ScAuIn5 (P4/mmm), -1% uniaxial strain along [001] / PET-OMAD-S (machine-learned potential) / volume: 22.8 Å³/atom
CoGaRuTa (P4̄2m) / PBEsol / volume: 13.6 Å³/atom